Q: What does PBEsol+DMFT give for cubic BC₄CuN₄ [P4̄3m, No. 215]?
A: The largest lasting moment of a d shell in the paramagnet is 0.000 μB and the largest instantaneous moment of a d shell is 0.348 μB.